| Crystal | Space group | Functional | B0 [GPa] |
|---|---|---|---|
| Ni2Ru | C2/m | r2SCAN meta-GGA | 245 |
| MgZr4N5 | R-3m | r2SCAN meta-GGA | 229 |
| Fe2Co3Si | Cmmm | r2SCAN meta-GGA | 209 |
| NaGdTi2O6 | Pmn21 | r2SCAN meta-GGA | 169 |
| ScTiN | Pmc21 | r2SCAN meta-GGA | 124 |
| Mg3PtCu2 | P-3m1 | r2SCAN meta-GGA | 94 |
| Cr2Ru | Fd-3m | DFT (PBEsol) | 295 |
| CaNi2F6 | P-31m | r²SCAN+U | 88 |
| TiCrMn | Amm2 | r2SCAN meta-GGA | 104 |
| SrTi2As2O | P4/mmm | r2SCAN meta-GGA | 77 |
| Ca2P2Se6 | P21/c | r2SCAN meta-GGA | 34 |
| V8Ru | I4/mmm | r2SCAN meta-GGA | 213 |
| In2Ti6Si2O(PO4)12 | R-3 | r2SCAN meta-GGA | 79 |
| CaRhIn | Pnma | r2SCAN meta-GGA | 78 |
| MnAl2Si | P63/mmc | r2SCAN meta-GGA | 132 |
| ReGe2 | C2/m | r2SCAN meta-GGA | 172 |
| Na2MgCrF7 | Imma | r2SCAN meta-GGA | 66 |
| MnCo5 | P-3m1 | r2SCAN meta-GGA | 188 |
| TlSb | P63mc | r2SCAN meta-GGA | 35 |
| Zr4NiCu | I422 | r2SCAN meta-GGA | 118 |
| SrCuBi | P63/mmc | r²SCAN+rVV10 | 49 |
| LiSc4Al3 | Im-3m | r2SCAN meta-GGA | 72 |
| ordered BaHf0.5Ti0.5O3 | P4mm | r2SCAN meta-GGA | 154 |
| BaAu4Ga4 | P42/nmc | r2SCAN meta-GGA | 74 |